SevenNet-0 (machine-learned potential) predicts that Co5Ni [Cmmm] has a formation energy of 0.01 eV per atom.